a-HfO₂ with an OH site density of 6.7 sites/nm², H2 adsorbed on a full inhibitor layer of aniline (bound by aniline + OH* → C6H6N* + H2O; 4.2 per nm²), 1.19 nm² surface unit cell | r2SCAN+rVV10 (remark: one patch of a glass that a learned potential made) | shift in the slab cell's dipole moment caused by adsorption (positive end towards vacuum counted as positive): 0.01 e Å | ZPE correction to E_ads: 0.11 eV | harmonic adsorption entropy at 250 °C and 1 bar: -103 J/(mol K)
SiH adlayer on Si-terminated MnP-type RhSi(011) (b < a < c), 1.58 nm² surface supercell | rev-vdW-DF2 | work function at a coverage of 7.6 per nm²: 4.58 eV | Δq_Bader per adsorbate (mean, negative for electron gain) at 7.6 nm⁻²: 0.25 e | work function at a coverage of 10.1 per nm²: 4.53 eV | Δq_Bader per adsorbate (mean, negative for electron gain) at 10.1 nm⁻²: 0.21 e | work function at a coverage of 12.6 per nm²: 4.62 eV | Δq_Bader per adsorbate (mean, negative for electron gain) at 12.6 nm⁻²: 0.14 e
gas-phase reaction AlH2(iPr-amd) → AlH2(CH3CH(CH3)NC(CH3)NCHCH3) + CH3, iPr-amd: N,N'-diisopropylacetamidinate | a collision-limit estimate on ωB97M(2)//PBE0-D3(BJ) with Lindemann falloff (remark: not checked against measurements; a structure keeps a stray imaginary mode) | upper bound on the rate constant as log10(k/s⁻¹), 300 °C, 100 Pa N₂: -10.8
Zn-Zr co-doped wurtzite AlN with 8.33% Zn and 8.33% Zr on the cation sites, 0 GPa, one Al₄₀Zn₄Zr₄N₄₈ quasirandom supercell, spatially uniform +P to −P switching through P6_3/mmc | r2SCAN meta-GGA (remark: the same calculation in r2SCAN+rVV10 missed its lab check; real films switch at far lower fields) | intrinsic Ec from the steepest slope of the path (forward): 25.7 MV/cm | Ec (intrinsic, max. path slope, backward): 25.6 MV/cm
IGZO (InGaZnO₄) (P2/m), S(O) defect, cations ordered, O site, first shell of 1 Ga + 3 In with mean distance 2.15 Å, m_tot = 1 μB at q = +1 and 0 μB at q = 0, metastable (not lowest-energy) state at q = +1 | DD-r2SCAN (remark: one charge is never the lowest (negative U); such values missed their lab check) | structural relaxation energy of the q = +1 state from the atomic positions of the q = 0 state: 0.77 eV | Huang–Rhys factor S for relaxation in charge state +1 from the geometry of charge state 0: 25 | ħΩ (charge +1, +1/0 configuration coordinate): 24 meV | structural relaxation energy of the q = 0 state from the atomic positions of the q = +1 state: 1.12 eV | Huang–Rhys factor S for relaxation in charge state 0 from the geometry of charge state +1: 34 | ħΩ (charge 0, +1/0 configuration coordinate): 29 meV
the reaction Ru(dmpd)2* + O* → Ru(CH3C(CH2)CHC(CH2)CH2)(dmpd)* + OH* on Ru(10-15), dmpd: 2,4-dimethylpentadienyl | harmonic transition-state theory on rev-vdW-DF2 (remark: this method missed its lab check on barriers; a much lower path may exist) | base-10 logarithm of the per-site forward rate constant in s⁻¹ at 200 °C and unit coverages: -8.8 | base-10 logarithm of the per-site forward rate constant in s⁻¹ at 300 °C and unit coverages: -5.0 | base-10 logarithm of the per-site forward rate constant in s⁻¹ at 400 °C and unit coverages: -2.3 | log10 of the reverse reaction rate per site in s⁻¹ at unit coverages and 300 °C: -14.7
elementary step Si₃H₈(ad) → SiH₃SiH₂(ad) + SiH₃(ad) on TiSi(210) terminated by Si atoms (axis order b < c < a) | harmonic transition-state theory on optB88-vdW//rev-vdW-DF2 (remark: the same calculation in rev-vdW-DF2 missed its lab check on barriers; it probably has a faster way to split) | log10 of the reverse reaction rate per site in s⁻¹ at unit coverages and 300 °C: 6.2 | log10 of the reaction probability per incident gas molecule at 300 °C: 0.0
h-BN-like AlN with 8.33% Gd substitution on the cation sublattice, layers constrained to be planar, cell and ions relaxed to zero stress, single Al₄₄Gd₄N₄₈ SQS cell | r2SCAN+rVV10 | effective coordination number of aluminum: 4.4 | average bond length lav of Al: 1.952 angstrom | effective coordination number of gadolinium: 4.9 | average bond length lav of Gd: 2.233 angstrom | effective coordination number of nitrogen: 4.3 | average bond length lav of N: 1.961 angstrom